Computed values

| Crystal | Symmetry | Theory | Density [g cm⁻³] | avg. NN distance rNN [Å] | Lattice parameter a [Å] | Average distance from the Zr site to its 4 nearest neighbors [Å] |
|---|---|---|---|---|---|---|
| ZrPtGe | F-43m | PBEsol | 10.33 | 2.656 | 6.133 | 2.656 |